Simulation summary

formula  system  functional  remark  theoretical band gap of the pristine host [eV]
2H-WS2 (P63/mmc) with Cl on 2.08% of the S sites (7.7×10²⁰ cm⁻³)  bulk layered crystal, periodic array of neutral dopants, at the undoped r2SCAN+rVV10 lattice, site symmetry 3m, no spin-orbit coupling  r²SCAN on r²SCAN+rVV10 geometries  not checked against measurements  1.149
2H-MoS2 (P63/mmc) doped on the S site to Cl/(Cl + S) = 6.25% (2.3×10²¹ cm⁻³)  bulk van der Waals crystal, ordered neutral dopants, lattice fixed at undoped-host r2SCAN+rVV10 values, 3m site, without spin-orbit coupling  HSE06 on r²SCAN+rVV10 geometries  not checked against measurements  1.489
rutile GeO2 (P42/mnm) with Ti/(Ti+Ge) = 6.25% (2.2×10²¹ cm⁻³)  neutral dopants in a periodic supercell, undoped r2SCAN lattice parameters, without SOC  TASK on r²SCAN geometries  not checked against measurements  3.378
hydrogen-doped cubic SrTiO3 (space group Pm-3m), 2.08% O-site substitution, 1.0×10²¹ cm⁻³  neutral dopants in a periodic supercell, undoped r2SCAN lattice parameters, without SOC  LAK on r²SCAN geometries  not checked against measurements  2.494